DFT results

compound	space group	system	theory	remark	result
hcp Ag	P63/mmc	(11-20) surface, 4.4 Å film	DFT (LDA)	doubtful	average DOS within approximately ±0.2 eV of the Fermi level 0.315 states/eV per atom
orthorhombic PtNiZn2 (110)	Pmmm, no. 47	d_slab = 4.3 Å	DFT (r2SCAN)	doubtful	average DOS within approximately ±0.2 eV of the Fermi level 0.421 states/eV per atom
orthorhombic Pt2GeSi (100)	Pmn2_1, no. 31	d_slab = 7.3 Å	DFT (LDA)	-	average DOS within approximately ±0.2 eV of the Fermi level 0.402 states/eV per atom
hexagonal FeBC (10-10)	P6_3mc, no. 186	d_slab = 7.1 Å	DFT-PBE	doubtful: the cells may differ in a second way, such as a distortion that only some of them made, so their differences needn't come from the stated change	average DOS within approximately ±0.2 eV of the Fermi level 0.549 states/eV per atom; spin polarization near the Fermi level -43.30 %; maximum local spin moment 2.623 μB
orthorhombic TiB (001)	Pnma, no. 62	d_slab = 9.1 Å	SCAN	-	average DOS within approximately ±0.2 eV of the Fermi level 0.626 states/eV per atom
gray antimony (Sb)	-	(11-20)-oriented surface, d_slab = 13.1 Å	DFT (LDA)	doubtful	average DOS within approximately ±0.2 eV of the Fermi level 0.240 states/eV per atom
rock-salt TiN (001)	Fm-3m, no. 225	d_slab = 8.5 Å	DFT (r2SCAN)	-	average DOS within approximately ±0.2 eV of the Fermi level 0.511 states/eV per atom
tetragonal Ta2W2TiC5 (110)	I4/mmm, no. 139	d_slab = 6.6 Å	DFT-PBEsol	-	average DOS within approximately ±0.2 eV of the Fermi level 0.549 states/eV per atom
orthorhombic TiSe (001)	Pnma, no. 62	d_slab = 6.3 Å	DFT-PBE	-	average DOS within approximately ±0.2 eV of the Fermi level 0.964 states/eV per atom
NiAuSn2	P-3m1	-	DFT-PBE	-	average DOS within approximately ±0.2 eV of the Fermi level 0.487 states/eV per atom; mean Fermi speed 6.997 10⁵ m/s
C54 TiGe2	Fddd	(010) surface, 4.3 Å film	vdW-DF2	-	average DOS within approximately ±0.2 eV of the Fermi level 0.711 states/eV per atom
Rh	-	(111) film, about 9 Å thick, with Cu for the outermost Rh	DFT-PBE	-	average DOS within approximately ±0.2 eV of the Fermi level 1.265 states/eV per atom
CoSi2	-	(111)-oriented slab, ≈9 Å thick, Si → Fe substitution at the outermost Si sites	DFT-PBEsol	-	average DOS within approximately ±0.2 eV of the Fermi level 0.380 states/eV per atom; spin polarization near the Fermi level -3.65 %; maximum local spin moment 2.661 μB
hcp Cu	P63/mmc	(0001) surface, 10.3 Å film	DFT (r2SCAN)	-	average DOS within approximately ±0.2 eV of the Fermi level 0.334 states/eV per atom
cubic Cu3Ni (111)	Pm-3m, no. 221	d_slab = 8.2 Å	WC	-	average DOS within approximately ±0.2 eV of the Fermi level 0.518 states/eV per atom
orthorhombic Cr3B4 (100)	Immm, no. 71	d_slab = 4.4 Å	DFT (LDA)	doubtful	average DOS within approximately ±0.2 eV of the Fermi level 0.813 states/eV per atom